AuRb₅O₂Te (P4/mmm, No. 123), in the unit cell of Rb₅AgO₂Te by mBEEF => calculated E_g 1.36 eV
Mg3Pd2In (P4/mmm) by MACE-MPA-0 (machine-learned potential) => K_0 59 GPa
GaIn₂BSbP₃ (Pmm2, No. 25) by PET-OMAD-S (machine-learned potential) => average volume per atom 21.9 Å3/atom
Cu₂Ru (Cmcm, No. 63) by PBEsol => DOS within ~0.4 eV of E_F 0.992 states/eV per atom, G_Hill 62.31 GPa, Hill-averaged Young's modulus 169.8 GPa, direction-averaged Drude plasma frequency 3.951 eV, direction-averaged ρλ 9.336 10⁻¹⁶ Ω m², Hill-averaged Poisson ratio 0.362
SnSi7 (Pmm2) by HSE06 => calculated E_g 0.85 eV
Al₂Li₂SeTe₃ (C2, No. 5) by r2SCAN => CBM effective mass 0.37 mₑ
Pt₂TiSc (P4/mmm, No. 123) by LDA => DOS within ~0.2 eV of E_F 1.010 states/eV per atom, ⟨v_F⟩ 3.621 10⁵ m/s
HgMgS₂ (R3̄m, No. 166), (0001)-plane biaxial strain: +1% by r2SCAN => strain energy per atom 1.128 meV per atom, average in-plane normal stress (+ tensile, − compressive) 0.734 GPa
PbSnK₂F₆ (Pm, No. 6) by r2SCAN => mean interatomic distance between lead and its 4 nearest neighbouring atoms 2.228 Å
NbTa₂TiC₄ (Pmm2, No. 25) by PBEsol => K_0 319 GPa
SnPd₂Ni (P4/mmm, No. 123) by PBEsol => DOS within ~0.4 eV of E_F 0.654 states/eV per atom, G_Hill 72.50 GPa, Hill-averaged Young's modulus 191.8 GPa, Γ-point frequency of the computational cell's topmost phonon branch 246.4 1/cm, alloy formation enthalpy from the Pm3̄m parent compounds Pd₃Sn and Ni₃Sn 35.39 meV per atom, Hill-averaged Poisson ratio 0.323
AuSiAs (R3m, No. 160), uniaxial strain ∥ [112̄0]: -1.5% by r2SCAN => lattice parameter a 3.642 Å, c lattice constant 17.70 Å, crystal density 7.414 g/cm^3, mean nearest-neighbour (NN) spacing 2.329 Å, min. Au–1NN distance 2.314 Å, maximum first-shell bond length around gold 2.489 Å